single O vacancy in the near-interface region of an amorphous SiO₂/(-201)-oriented β-Ga₂O₃ structure, 1.0 Å into the β-Ga2O3 from interface 1, at a site bonded to 3 Ga | HISS (remark: one site in one model; the same calculation in HSE06 missed its lab check) | transition level above valence band of β-Ga2O3 (+2/0) 3.13 eV
O_i near the amorphous-Al₂O₃/β-Ga₂O₃(-201) heterointerface, 0.7 Å into the β-Ga2O3 from interface 1, bonded to 3 Ga at charge +1, bonded to 3 Ga at charge -2 | HISS (remark: one site in one model; a metastable level in HSE06; the defect moves or rebonds away from this site; its depth differs with its charge; the same calculation in HSE06 missed its lab check) | transition level above valence band of β-Ga2O3 (0/-1) 4.83 eV